Calculated properties

Fe₁₁Co₇Al₂ (P4/mmm) by DFT-r2SCAN => total magnetic moment per atom 2.0 Bohr magnetons per atom